Simulation summary

DFT-r2SCAN gives MgRu$_4$Si$_3$ (space group Im-3m, #229) a volume of 12.7 Å³/atom. r²SCANh predicts that CsSbTeO6 (space group Imma) has a volume of 14.7 Å³/atom. DFT-r2SCAN predicts that TbNiZn11 (space group C2/m) has a volume of 14.7 Å³/atom. DFT-HSE06 gives RbTl$_3$(TeO$_3$)$_2$ (space group P321, #150) a volume of 22.9 Å³/atom. r²SCAN+U predicts that Ti4O5 (space group I4/m) has a volume of 10.6 Å³/atom. r²SCAN+rVV10 gives MgCd$_2$ZnTe$_4$ (space group I-4, #82) a volume of 32.8 Å³/atom. DFT-HSE06 gives La$_2$Bi$_4$O$_9$ (space group C2, #5) a volume of 16.9 Å³/atom. r²SCAN+rVV10 predicts that Pd7Te (space group Fm-3m) has a volume of 15.5 Å³/atom.